Simulation summary

| compound | symmetry | case | functional | remark | result | experimental value |
|---|---|---|---|---|---|---|
| ScInN2 | R3m, rhombohedral | - | DFT-PBEsol | - | reciprocal of the direction-averaged inverse hole effective mass 0.940 m₀ | - |
| HfSn3O8 | C2/m, monoclinic | under biaxial strain of +2.4% in the (001) plane | DFT-PBEsol | - | reciprocal of the direction-averaged inverse hole effective mass 1.615 m₀; ΔE vs. the undeformed cell 10.97 meV/atom; ⟨σ∥⟩ (tension positive) 6.051 GPa | - |
| Zr2GeSiO8 | Cmmm, orthorhombic | - | DFT-PBE | - | reciprocal of the direction-averaged inverse hole effective mass 1.785 m₀ | - |
| GaAlP2 | R3m, rhombohedral | - | DFT-PBE | - | reciprocal of the direction-averaged inverse hole effective mass 0.259 m₀ | - |
| InAlN2 | Cm, monoclinic | under biaxial strain of +0.8% in the (001) plane | DFT-PBEsol | - | reciprocal of the direction-averaged inverse hole effective mass 0.462 m₀; ΔE vs. the undeformed cell 1.388 meV/atom; ⟨σ∥⟩ (tension positive) 2.147 GPa | - |
| TaN | I4_1md, tetragonal | under biaxial strain of -1% in the (001) plane | DFT-r2SCAN | - | reciprocal of the direction-averaged inverse hole effective mass 0.180 m₀; ΔE vs. the undeformed cell 6.246 meV/atom; ⟨σ∥⟩ (tension positive) -9.147 GPa | - |
| Ga2Al2Sb3As | Fmm2, orthorhombic | - | PBE+D3(BJ) | - | reciprocal of the direction-averaged inverse hole effective mass 0.107 m₀ | - |
| InS | - | two-dimensional structure, ΔL/L0 = +1.6% along the in-plane direction orthogonal to a shortest lattice vector, other dimensions clamped | r2SCAN+D4 | doubtful | reciprocal of the direction-averaged inverse hole effective mass 3.283 m₀ | - |
| Cr2GeO4F2 | Pnma | on the lattice of V2GeO4F2 | r2SCAN+rVV10 | doubtful | reciprocal of the direction-averaged inverse hole effective mass 5.878 m₀ | - |
| delafossite ScCuO2 | R-3m, rhombohedral | - | DFT-r2SCAN | doubtful | reciprocal of the direction-averaged inverse hole effective mass 0.996 m₀ | - |
| InGaAlP3 | Imm2, orthorhombic | - | DFT-PBEsol | - | reciprocal of the direction-averaged inverse hole effective mass 0.232 m₀; modulus of rigidity (Hill average) 42.17 GPa; VRH Young's modulus 107.4 GPa; Poisson's ratio (Hill) 0.273; HV (empirical estimate) 6.367 GPa | - |
| NaLaO2 | R-3m | - | DFT-PBEsol | - | reciprocal of the direction-averaged inverse hole effective mass 1.237 m₀ | - |
| InGaO3 | R3c, rhombohedral | under biaxial strain of +2% in the (10-10) plane | DFT-PBEsol | doubtful | reciprocal of the direction-averaged inverse hole effective mass 1.458 m₀ | - |
| TiO2-II | Pbcn, orthorhombic | uniaxial ε_[010] = -3%, ε⊥ = 0 | DFT-r2SCAN | - | reciprocal of the direction-averaged inverse hole effective mass 2.310 m₀; ΔE vs. the undeformed cell 10.91 meV/atom; σ (uniaxial, tension positive) -10.96 GPa | unstrained TiO2 (anatase, I41/amd): hole mass = 0.8 m_e (298 K) |
| SnGeSe2 | - | two-dimensional structure | PBEsol+SOC | - | reciprocal of the direction-averaged inverse hole effective mass 0.142 m₀ | - |
| Ge2SeTe | - | two-dimensional structure, uniaxial strain εyy = -1%, y in-plane and ⊥ shortest lattice vector | r2SCAN+rVV10 | - | reciprocal of the direction-averaged inverse hole effective mass 0.134 m₀; ΔE vs. the undeformed cell 0.368 meV/atom; uniaxial stress as force per unit width (positive for tension) -0.392 N/m | - |
| ScCu2InO4 | C2/m | -3% biaxial strain in the (001) plane, other dimensions held | DFT-PBE | doubtful | reciprocal of the direction-averaged inverse hole effective mass 2.903 m₀ | - |
| Si2N2O | Cmc21 | +1.5% biaxial strain in the (010) plane | DFT-PBE | - | reciprocal of the direction-averaged inverse hole effective mass 2.084 m₀; ⟨σ∥⟩ (tension positive) 5.042 GPa | - |
| SbSBr | Pnma, orthorhombic | under biaxial strain of +1% in the (010) plane | PBE+D3(BJ) | - | reciprocal of the direction-averaged inverse hole effective mass 0.751 m₀; ΔE vs. the undeformed cell 0.550 meV/atom; ⟨σ∥⟩ (tension positive) 0.388 GPa | - |
| Sn3SiO8 | R-3, rhombohedral | uniaxial ε_[11-20] = +3%, ε⊥ = 0 | DFT-r2SCAN | - | reciprocal of the direction-averaged inverse hole effective mass 2.121 m₀; ΔE vs. the undeformed cell 11.45 meV/atom; σ (uniaxial, tension positive) 12.29 GPa | - |
| GaB2N2P | P3m1, trigonal | at a pressure of 15 GPa | DFT-PBEsol | - | reciprocal of the direction-averaged inverse hole effective mass 0.368 m₀ | - |
| GeSc4Te7 | P-3m1, trigonal | (0001)-plane biaxial strain: +1.6%, cell clamped out of plane | vdW-DF-cx | - | reciprocal of the direction-averaged inverse hole effective mass 0.456 m₀; ΔE vs. the undeformed cell 4.584 meV/atom; ⟨σ∥⟩ (tension positive) 1.409 GPa | - |
| HfSnS4 | Imma, orthorhombic | - | DFT-PBE | doubtful | reciprocal of the direction-averaged inverse hole effective mass 0.451 m₀ | - |
| TiGe3O8 | Immm, orthorhombic | with the lattice vectors of TiSi3O8 | DFT-PBEsol | - | reciprocal of the direction-averaged inverse hole effective mass 1.313 m₀ | - |